First-principles data

| compound | space group | system | theory | remark | result |
|---|---|---|---|---|---|
| m-HfO2 | - | sulfur–zirconium defect pair (S_{O}–Zr_{Hf}), ground-state configuration in each charge state | DFT-r2SCAN | not checked against measurements | relaxation volume of the defect with charge 0 4.0 Å³; rate of change of formation energy with (001) in-plane biaxial tensile strain at charge 0 -293 meV/%; formation energy change per unit tensile strain under [100] uniaxial stress, defect charge 0 -13 meV/% |
| cubic diamond (C) | - | aluminum–magnesium defect pair (Al_{C}–Mg_{C}), ground-state configuration in each charge state | DFT-r2SCAN | - | V_rel (q = -1, EF = VBM) 16.9 Å³; relaxation volume in charge state -1 with the Fermi level at the conduction band minimum 16.1 Å³; ∂E^f/∂ε_biax, (001) plane, tensile ε > 0, q = -1, EF = VBM -848 meV/%; dE_f/dε for uniaxial stress ∥ [110] (ε > 0 in tension, q = -1, EF = E_VBM, min. over orientations) -578 meV/%; formation energy change per unit tensile strain under [110] uniaxial stress, highest value over orientations, q = -1, EF at the valence band maximum -259 meV/% |
| 4H-SiC | P6_3mc, no. 186 | boron–magnesium defect pair (B_{C}–Mg_{Si}), ground-state configuration in each charge state | DFT-r2SCAN | not checked against measurements | V_rel (q = -2, EF = VBM) 12.4 Å³; relaxation volume in charge state -2 with the Fermi level at the conduction band minimum 11.7 Å³; ∂E^f/∂ε_biax, (001) plane, tensile ε > 0, q = -2, EF = VBM -354 meV/%; strain sensitivity of the charged-state formation energy at the VBM, q = -2, uniaxial tensile stress along [100], signed per unit tensile strain -141 meV/% |
| CaF2 | Fm-3m | Y on Ca's site next to a vacancy of F, in its lowest form at each charge | DFT-r2SCAN | not checked against measurements | V_rel (q = +1, EF = VBM) 0.7 Å³; relaxation volume in charge state +1 with the Fermi level at the conduction band minimum 11.5 Å³ |
| ZrSiO4 | I41/amd | Y on Zr's site next to interstitial H, in its lowest form at each charge | DFT-HSE06 | the pair may not be bound; not checked against measurements | V_rel (q = -2, EF = VBM) 11.8 Å³; relaxation volume in charge state -2 with the Fermi level at the conduction band minimum 3.0 Å³; ∂E^f/∂ε_biax, (001) plane, tensile ε > 0, q = -2, EF = VBM -142 meV/%; dE_f/dε for uniaxial stress ∥ [100] (ε > 0 in tension, q = -2, EF = E_VBM, min. over orientations) -95 meV/%; formation energy change per unit tensile strain under [100] uniaxial stress, highest value over orientations, q = -2, EF at the valence band maximum -42 meV/% |
| β-Si3N4 | P63/m | Ge on Si's site next to P on Si's site, in its lowest form at each charge | DD-r2SCAN | not checked against measurements | V_rel (q = +1, EF = VBM) 0.8 Å³; relaxation volume in charge state +1 with the Fermi level at the conduction band minimum 3.1 Å³; ∂E^f/∂ε_biax, (001) plane, tensile ε > 0, q = +1, EF = VBM -41 meV/%; dE_f/dε for uniaxial stress ∥ [100] (ε > 0 in tension, q = +1, EF = E_VBM, min. over orientations) -24 meV/%; formation energy change per unit tensile strain under [100] uniaxial stress, highest value over orientations, q = +1, EF at the valence band maximum -2 meV/% |
| HfZrO4 | Pc, no. 7 | lanthanum–tungsten defect pair (La_{Hf}–W_{Hf}), ordered alloy, ground-state structure in each charge state | DFT-r2SCAN | not checked against measurements | relaxation volume of the defect with charge 0 10.6 Å³ |
| cuprite (Cu2O) | - | zinc–vacancy defect pair (Zn_{Cu}–V_{Cu}), ground-state configuration in each charge state | DFT-HSE06 | not checked against measurements | relaxation volume of the defect with charge 0 -17.9 Å³; minimum dE_f/dε over defect orientations for biaxial tensile strain in the (001) plane, charge state 0 10 meV/%; biaxial strain coefficient of the defect formation energy ((001) plane, tensile positive), highest value over all orientations, charge state 0 95 meV/%; strain sensitivity of the defect formation energy under [110] uniaxial tensile stress, signed minimum over orientations (q = 0) 1 meV/%; dE_f/dε for uniaxial stress ∥ [110] (ε > 0 in tension, q = 0, max. over orientations) 63 meV/% |